Mg$_{4}$ZnCdS$_{6}$ (C2/m, no. 12) (external pressure of 15 GPa) was studied in PBEsol, where its lowest Γ-point phonon frequency excluding acoustic modes (imaginary reported as negative) equals 85.93 cm-1, its orientationally averaged electronic relative permittivity ε$_{r}$,∞ equals 6.673 and its n$_{∞}$ (orientational average) equals 2.583.
Within r²SCAN, Bi$_{2}$O$_{2}$S (Pnnm, no. 58) (uniaxial [001] strain of +1%, laterally clamped) is found to have an energy relative to the unstrained structure of 0.830 meV/atom and a uniaxial stress (tension positive) of 1.451 GPa.
Within PBEsol, Li$_{4}$CuNCl$_{2}$ (Immm, no. 71) is found to have an average volume per atom of 15 Å3/atom.
A15 V$_{3}$Sb was studied in HSE06 (remark: without LO-TO splitting), where its highest optical phonon frequency at Γ equals 287 cm-1.